Simulation summary

free-standing Hf0.5Zr0.5O2 slab (parent phase: polar orthorhombic Pca21, orientation: (100), cation layers: 6), polar c axis, alternating Hf and Zr planes, under +1.5% biaxial strain, clean surfaces by r2SCAN+rVV10 (remark: not checked against measurements; it may have no barrier to the lower form; only metastable; the k-mesh can miss a band edge) => ionisation potential at the positive polar surface 7.26 eV, VBM depth below the vacuum level of the negative polar face 7.43 eV, EA (positive polar face) 3.42 eV, P− surface electron affinity 3.59 eV, theoretical VBM–CBM gap (counting any surface states) 3.83 eV
free-standing ZrO2 slab (parent phase: polar orthorhombic Pca21, orientation: (110), cation layers: 8), bulk P along [001], H2O surface density of 2 per 37 Å² on each of the two faces by one-shot HSE06 on r2SCAN+rVV10 orbitals and geometries (remark: this method missed its lab check; sensitive to the arrangement of H; the k-mesh can miss a band edge) => IE from the bulk valence band edge (two-face mean) 7.42 eV
m-HfO2 (111) slab in vacuum (P21/c, 5 cation layers), exchange of one O for 2 F on both faces, 4 per face per 49 Å² cell by one-shot HSE06 on r2SCAN+rVV10 orbitals and geometries (remark: this method missed its lab check; the k-mesh can miss a band edge) => IE from the bulk valence band edge (two-face mean) 10.70 eV